Calculated properties

DFT-PBEsol run on (110) HfTi2V2N5 surface [I4/mmm], thickness t = 6.3 Å finished: surface energy per unit area = 1.37 J/m²
DFT-r2SCAN run on (0001) Sc2Te3 surface [R-3c], thickness t = 9.9 Å finished: surface energy per unit area = 0.05 J/m²
DFT-PBEsol run on (110) FeIr5In4 surface [P4/mmm], thickness t = 8.5 Å finished: surface energy per unit area = 1.71 J/m²
DFT-r2SCAN run on (0001) NiGeO3 surface [R-3], thickness t = 18.2 Å finished: surface energy per unit area = 1.00 J/m²
SG4 run on (010) ZrCoSi surface [Pnma], thickness t = 5.7 Å (remark: doubtful: it includes the strain energy of another functional's geometry) finished: surface energy per unit area = 2.66 J/m²
PET-MAD-S 1.6+D3(BJ) (machine-learned potential) run on (100) GaAl4As4Sb surface [I-4m2], thickness t = 4.1 Å finished: surface energy per unit area = 0.73 J/m²
r²SCAN+SOC run on (0001) Au2Bi3 surface [P6_3/mmc], thickness t = 6.7 Å finished: surface energy per unit area = 0.40 J/m²
PET-MAD-S 1.6 (machine-learned potential) run on (0001) ScPt2Zn2Ga2 surface [R-3m], thickness t = 20.7 Å finished: surface energy per unit area = 1.23 J/m²
DFT-HSE06 run on YGe3 [Cmcm], (110) surface, 11.8 Å film (remark: doubtful: it includes the strain energy of another functional's geometry) finished: surface energy per unit area = 1.14 J/m²
DFT-r2SCAN run on (101) Nb2Rh surface [I4/mcm], thickness t = 10.0 Å finished: surface energy per unit area = 2.51 J/m²
WC run on (10-10) Sc2C surface [P-3m1], thickness t = 8.5 Å (remark: doubtful: it includes the strain energy of another functional's geometry) finished: surface energy per unit area = 1.65 J/m²
DFT-r2SCAN run on (10-10) Ta4Nb5 surface [P-3m1], thickness t = 8.0 Å finished: surface energy per unit area = 2.62 J/m²
HISS run on (100) Rb2MnHgCl6 surface [Fm-3m], thickness t = 10.8 Å (remark: not the ground state; doubtful: it includes the strain energy of another functional's geometry) finished: surface energy per unit area = 0.21 J/m²
DFT-r2SCAN run on (110) InSn2Sb surface [I-42d], thickness t = 9.3 Å finished: surface energy per unit area = 0.54 J/m²
DFT-r2SCAN run on (100) CaIrPtSi2 surface [P4/nmm], thickness t = 4.1 Å finished: surface energy per unit area = 1.53 J/m²
DFT-HSE06 run on SrCuBi [P-6m2], (11-20) surface, 13.6 Å film (remark: doubtful: it includes the strain energy of another functional's geometry) finished: surface energy per unit area = 0.69 J/m²
DFT-PBEsol run on BaSc2As2 [I4/mmm], (101) surface, 8.3 Å film finished: surface energy per unit area = 0.92 J/m²
MACE-MPA-0 (machine-learned potential) run on (001) Ta2WGe6 surface [C222], thickness t = 6.7 Å finished: surface energy per unit area = 1.44 J/m²
OFR2 run on (110) CaY2Ru surface [P4/mmm], thickness t = 12.0 Å (remark: doubtful: it includes the strain energy of another functional's geometry) finished: surface energy per unit area = 0.99 J/m²
TM run on (100) TiAl2 surface [Pmmn], thickness t = 4.6 Å (remark: doubtful: it includes the strain energy of another functional's geometry) finished: surface energy per unit area = 1.81 J/m²
r²SCAN+D3(BJ)-ATM run on AuCuZn2 [Pmmn], (100) surface, 8.8 Å film (remark: doubtful: it includes the strain energy of another functional's geometry) finished: surface energy per unit area = 1.23 J/m²
DFT (LDA) run on (10-10) Sc2Zn3Al surface [P6_3/mmc], thickness t = 13.6 Å (remark: doubtful: it includes the strain energy of another functional's geometry) finished: surface energy per unit area = 1.59 J/m²
DFT-HSE06 run on (001) LaSc2Ga4 surface [Immm], thickness t = 8.8 Å (remark: doubtful: it includes the strain energy of another functional's geometry) finished: surface energy per unit area = 0.98 J/m²
N12 run on (110) Y3AgCu2 surface [P4/mmm], thickness t = 4.9 Å (remark: doubtful: it includes the strain energy of another functional's geometry) finished: surface energy per unit area = 1.18 J/m²